First-principles data

Compound  Space group  System  Method  Result
molybdenum rhenium sulfide (MoReS4)  P-6m2  under 2 GPa pressure  rSCAN  density of states N(E) averaged over approximately EF ± 0.2 eV 0.403 states/eV per atom; spin polarization near EF 44.97 %; maximum local spin moment 0.675 Bohr magnetons
Sn2GeSi5  Cmm2  -  PBEsol  heat of formation 0.10 eV atom⁻¹
ZrVSiGe  Pmm2  (001) in-plane biaxial strain of +2.4%  vdW-DF-cx  cell volume per atom 16.5 Å3/atom
gold tantalum nitride (AuTaN2)  R-3m  -  r2SCAN  harmonic mean of the directional hole effective masses 0.156 m_e
YScAl2O6  P-3m1  +2.4% biaxial strain in the (10-10) plane, other dimensions held  PBEsol  total energy per atom referenced to zero strain 16.15 meV per atom; mean in-plane stress (negative in compression) 9.609 GPa
zirconium titanium niobium nitride (ZrTiNb2N4)  C2/m  +2% strain along [100], no Poisson relaxation  PBE  computed Eg 0.00 eV
strontium aluminum titanium oxide (SrAl2TiO6)  R32  -  r2SCAN  calculated density 4.707 g cm⁻³; mean nearest-neighbor separation 1.909 Å; length of lattice vector a 5.193 Å; cell length c 12.94 Å; average distance from the Ti site to its 3 nearest neighbors 1.911 Å
intermetallic Co3Pd  R-3m  (0001) in-plane biaxial strain of -1%  EAM (force field)  cell volume per atom 12.1 Å3/atom
LiFe5O4F8  Cmmm  -  r2SCAN  maximum local spin moment 4.140 Bohr magnetons
GeSiO4  C2/m  under 6 GPa pressure  PBEsol  cell volume per atom 8.4 Å3/atom
BaRhAgAs2  I-4m2  -  SCAN  density of states N(E) averaged over approximately EF ± 0.2 eV 0.663 states/eV per atom
cobalt nickel silicide (CoNi3Si4)  Pm  under 8 GPa pressure  r2SCAN  density of states N(E) averaged over approximately EF ± 0.2 eV 0.266 states/eV per atom